When Re on Si's site in α-quartz SiO2 (space group P3221) (charge 0, spin 1/2, about C2 symmetry, nucleus: Re with 4 O at 1.86 to 1.89 Å, part of the defect and with the most spin) is calculated with r²SCAN on HSE06 geometries (remark: transition-metal guests' couplings missed their lab check; the orbital term is left out, and may be large), the axial ¹⁸⁷Re hyperfine coupling b (A∥ = a + 2b) is -201 MHz.